DFT results

In2AlGaP4 [Cm] by rSCAN → energy of mixing from InGaP2 and InAlP2 in the P3m1 structure 0.629 meV/atom